Simulation summary

CoIr2Mo in Ama2 / BLYP / computed band gap: 0.0 eV
Al3Ga2N5(110) surface in I4/mmm, 8.2 Å slab / BLYP / IP: 4.3 eV